At the revPBE+D3 level, magnesium monoxide shows an isotropic shear modulus of 134 GPa, an isotropic Young's modulus of 314 GPa, an isotropic Poisson's ratio of 0.172, an elastic constant C11 of 316 GPa, an elastic constant C12 of 81.6 GPa and an elastic constant C13 of 81.6 GPa. In the lab, MgO (Fm-3m) shows a shear modulus of 128 GPa (cubic, polycrystal, 293 K), a Young's modulus of 310 GPa (ceramic, typical value), a Poisson's ratio of 0.183 (rock salt, 300 K, Hill average from single-crystal constants, ultrasonic pulse), a C11 of 297.1 GPa (single crystal, 298 K, adiabatic) and a C12 of 92 GPa (cubic, single crystal, 298 K).